First-principles data

## ZrSnO3 (space group P21/c)
G₀W₀@r2SCAN, before the exciton results
theoretical G₀W₀ quasiparticle gap (excitonic effects neglected): 3.71 eV

## Ni10In2Pb3Sn4Ge10 (space group Amm2)
PBEsol results
heat of formation: -0.20 eV per atom

## Zn15Hf16OsO48(010) surface (space group P1, No. 1)
r2SCAN results
remark: may be polar
surface formation energy: 1.71 J/m2

## HgZn6Ge7F42 (space group R-3, No. 148)
HSE06 results
theoretical E_gap with SO coupling: 5.97 eV

## BiScSe3 (space group Pnma, No. 62)
r2SCAN+rVV10 results
weighted surface energy of the Wulff shape: 0.39 J/m2
area fraction of the dominant facet family in the Wulff shape: 48 %
Wulff shape flatness: 1.92
degree of elongation of the equilibrium particle shape: 1.1
equilibrium crystal shape (ECS) sphericity Ψ: 0.81
5 nm particle formation energy: -1.093 eV per atom

## GeTa2O6(100) surface (space group C2/c, No. 15)
r2SCAN+rVV10 results
ionization potential: 6.28 eV

## CdIn2SiP4 (space group Pmn21, No. 31)
HSE06 results
theoretical electronic band gap: 2.14 eV

## Cu14Hg3Si7Se24(11-1) surface (space group P1, No. 1)
r2SCAN results
surface formation energy: 0.26 J/m2